First-principles data

| compound | symmetry | system | method | remark | result | experiment |
|---|---|---|---|---|---|---|
| trigonal VMo₃N₄ | P3̄m1 | - | vdW-DF-C09 | - | electronic DOS in a window of about ±0.4 eV centered on the Fermi energy 0.443 states/eV per atom | - |
| NaO4I | C2/c | F substituting for O, 1 in 16 | PBEsol+D3(BJ) | doubtful: it includes the strain energy of another functional's geometry | substitution energy -1.58 eV | - |
| hawleyite (CdS) | - | - | HSE06 | - | calculated band gap 1.91 eV | band gap 2.4 eV (sphalerite) |
| rhombohedral In₂Al₂P₃As | R3m | - | PBE | - | calculated maximum bandgap in the neighbourhood of the Fermi energy 1.229 eV; calculated energy gap between occupied and unoccupied states 1.229 eV | - |
| tetragonal AlSb (100) surface | I4̄m2 | 10.9 Å film | PBEsol | - | electronic DOS in a window of about ±0.2 eV centered on the Fermi energy 0.483 states/eV per atom | - |
| orthorhombic Ga₂Al₃P₂As₃ (100) surface | Imm2 | 5.9 Å film | PBE+D3 | - | calculated band gap 0.20 eV | - |
| monoclinic TiSn₂SSe₅ | Cm | Bi on the Sn site (next to 1 S and 5 Se), 1 in 6 | PBE+D3(BJ) | - | electronic DOS in a window of about ±0.4 eV centered on the Fermi energy 0.290 states/eV per atom | - |
| wurtzite SiGe (112̄0) surface | P6₃mc | 9.9 Å film, hydrogen-capped | PBE | - | electron affinity (EA) 3.26 eV | - |
| orthorhombic Ba₂SrHf₃O₉ | Cmmm | - | PBE+U | - | calculated band gap 3.60 eV | - |
| monoclinic PtPdS₄ | P2/m | nanosheet, 1 layer | PBE | doubtful: it includes the strain energy of another functional's geometry | formation energy per atom -0.32 eV atom⁻¹ | - |
| GeSi2N4 | P21/m | neutral Si interstitial, 28-atom cell, from the pure elements | SCAN | doubtful: it includes the strain energy of another functional's geometry | energy of formation 3.97 eV | - |
| chalcopyrite CuGaSe₂ (110) surface | - | 7.8 Å film | r2SCAN | doubtful: it includes the strain energy of another functional's geometry | surface energy γ 0.42 J m-2 | - |
| rhombohedral KPd₂O₃ | R3̄m | neutral O vacancy defect, 24-atom cell, from the pure elements | r²SCAN+rVV10 | doubtful: it includes the strain energy of another functional's geometry | energy of formation 2.53 eV | - |
| monoclinic Si (110) surface | C2/m | 10.2 Å film, hydrogen-capped | LDA | doubtful: it includes the strain energy of another functional's geometry | surface formation energy with respect to the bulk and H₂ molecules -0.106 J m-2 | - |
| GaF3 | R-3c | (10-10) surface, 4.3 Å film | PBEsol | - | electron affinity (EA) 5.67 eV | - |
| monoclinic InGa₃PSb₃ | Pm | - | PBEsol | - | formation energy per atom -0.10 eV atom⁻¹ | - |